Computed values

## VZrSe4, ultrathin sheet, in-plane εxx = εyy = +1.2%
PBE results
WF: 5.50 eV

## ordered YIn1.5Al0.5N3 [Amm2]
PET-MAD-S 1.6 (machine-learned potential) results
remark: without LO-TO splitting
highest phonon wavenumber at q = 0 (without LO–TO splitting): 655 1/cm

## dhcp elemental silver
PBEsol results
mean density of states in a window of roughly ±0.2 eV centred on EF: 0.273 states/eV per atom
Fermi-surface average of vF: 13.53 10⁵ m/s

## ordered PbSe0.25S0.25Te0.5 [P2/m]
MACE-MPA-0 (machine-learned potential) results
bulk modulus B0: 42 GPa